DFT results

Compound; Symmetry; System; Theory; Remark; Result
a-In–Ga–Zn–O with cation ratio In:Ga:Zn = 1:1:2; -; "O atom (bonded to 2 In and 1 Ga; 3.72 Å from the defect) at interstitial H (charge -1; as a hydroxyl; nearest metals Zn at 2.3 Å, Zn at 2.4 Å, In at 2.5 Å, Ga at 2.6 Å and Ga at 2.8 Å)"; LAK on r2SCAN geometries; "such values missed their lab check; a learned potential made the glass; it may ionize in a larger cell; metals trap two of the electrons, and in HSE06 such forms are almost never as stable as charge +1"; C_Q (e²qQ/h) of ¹⁷O 4.79 MHz
Me-amd adsorbed on Cu(111); -; Me-amd: N,N'-dimethylacetamidinate; r2SCAN+rVV10//rev-vdW-DF2; the same calculation in rev-vdW-DF2 missed its lab check; formation energy taking CH4(g), NH3(g) and H2(g) as reference states 4.07 eV
a-In–Ga–Zn–O with cation ratio In:Ga:Zn = 1:3:2; -; "Ga atom (bonded to 4 O; 1.90 Å from the defect) at an O vacancy (charge +2; the missing O was bonded to 3 Ga; nearest metals Ga at 1.9 Å, Ga at 1.9 Å, Ga at 2.4 Å, Zn at 2.7 Å and Zn at 3.1 Å)"; LAK on r2SCAN geometries; "such values missed their lab check; a learned potential made the glass"; ⁷¹Ga C_Q 26.2 MHz
pristine anatase TiO2(101); -; ordered monolayer of the phosphonic acid C8H19O3P (R-PO(OH)2 → RPO3H* + H*, R = octyl, H* on a surface anion); r2SCAN+rVV10 on rev-vdW-DF2 geometries; "not checked against measurements; a small difference, which magnifies errors; at one density or more, protons moved, so the layer isn't quite the equation's product"; differential reaction energy per molecule from 3.45 to 5.17 molecules/nm² (negative = favorable) -2.1 eV
gallium nitride; -; hydrogen-lithium pair (H(i)–Li(Ga)), total magnetic moment 2 μB for q = +1 and 1 μB for q = 0; DD-r2SCAN; -; "mass-weighted displacement ΔQ between charge states +1 and 0 1.95 amu^½ Å; max. atomic displacement, +1/0 0.15 Å"
clean Mo(110) surface; -; "MoCl5 adsorbed on a full inhibitor layer of acetylacetone (enol) (bound by Hacac → C5H7O2* + ½ H2; 3.3 per nm²), less one molecule per cell,, supercell area 1.54 nm², p_gas = 10 Pa"; transition-state theory on optB88-vdW//r2SCAN+rVV10; "not checked against measurements; with estimated vibrations"; log10 of the equilibrium fractional coverage by the intact molecule at 400 °C, ignoring reactions 0.0
amorphous In-Ga-Zn oxide (In:Ga:Zn = 2:2:1); -; Ga atom (bonded to 4 O at 1.80 to 1.90 Å), defect-free, quenched sample 4; r²SCAN; "such values missed their lab check; a learned potential made the glass"; "⁷¹Ga C_Q 13.1 MHz; quadrupolar asymmetry 0.75"
PtHg2; P4/mmm, No. 123; r2SCAN-optimized geometry; LAK + Boltzmann transport with a constant mean free path; "the same calculation in r2SCAN missed its lab check; the lattice has imaginary phonons at 295 K in one or more functionals; the mean Hall coefficient's sign depends on the scattering that is assumed"; "weak-field ordinary Hall coefficient at 295 K with the magnetic field along the a axis -0.460 ×10⁻¹⁰ m³/C; 295 K low-field ordinary Hall coefficient (B along c, electrons negative, holes positive) 0.463 ×10⁻¹⁰ m³/C; direction-averaged ordinary low-field Hall coefficient RH at 295 K (negative for electrons) -0.152 ×10⁻¹⁰ m³/C"
reaction Ru(acac)3* + H* → Ru(acac)2* + Hacac* on Al-terminated RuAl(100); -; Hacac: acetylacetone (enol), acac: acetylacetonate; r2SCAN+rVV10//rev-vdW-DF2; "the same calculation in rev-vdW-DF2 missed its lab check; the path may rise further; only an estimate, as no saddle converged; the top lies below the separated reactants or products"; E_act vs. separately adsorbed reactants -0.05 eV
a-In–Ga–Zn–O with cation ratio In:Ga:Zn = 5:1:3; -; "O atom (bonded to 3 In and 1 Zn; 3.62 Å from the defect) at interstitial H (charge +1; as a hydroxyl; nearest metals Zn at 2.4 Å, In at 2.7 Å, In at 2.9 Å, In at 2.9 Å and In at 2.9 Å)"; LAK on r2SCAN geometries; "such values missed their lab check; a learned potential made the glass; includes a lasting rearrangement of the glass"; C_Q (e²qQ/h) of ¹⁷O 2.60 MHz
gaseous MnCl; -; -; r2SCAN-D4//PBE0-D3(BJ); -; energy of the broken-symmetry quintet relative to the septet 77.6 kJ/mol
Os; P63/mmc; I3 (T2) stacking fault on (0001); PBEsol on r2SCAN geometries; not checked against measurements; planar fault energy 954 mJ/m²
a shorted capacitor of tetragonal (P4mm) PbZr0.5Ti0.5O3 (001) between NiO2-ended LaNiO3(001) electrodes; -; 17 cation planes thick, ending in PbO, ordered alloy, cubic perovskite LaNiO3 strained to fit the film, abrupt single-domain model; r2SCAN+rVV10; "not checked against measurements; the electrode is strained by up to 5.1%"; εzz at the film center (relative to bulk at the same in-plane lattice) -0.9 %
the gas-phase dissociative ionization e⁻ + MoOClI → MoClI + O⁺ + 2 e⁻; -; -; CCSD(T)//ωB97X-D3(BJ); "not checked against measurements; some of this molecule's thresholds have a large triples correction"; thermodynamic threshold (T = 0 K) 20.26 eV
aluminum nitride; -; vacancy-assisted diffusion of substitutional germanium on aluminum sites, path: the lowest for long-range travel within one plane, charge -2; PBEsol; not checked against measurements; migration energy barrier 2.24 eV
gas-phase reaction GeHF3 → GeHF2 + F; -; -; a collision-limit estimate on ωB97M-V//PBE0-D3(BJ); not checked against measurements; "log₁₀ of the upper-bound high-pressure-limit rate coefficient in s⁻¹ at 200 °C -40.3; log₁₀ of the upper-bound high-pressure-limit rate coefficient in s⁻¹ at 300 °C -30.2; log₁₀ of the upper-bound high-pressure-limit rate coefficient in s⁻¹ at 400 °C -23.1"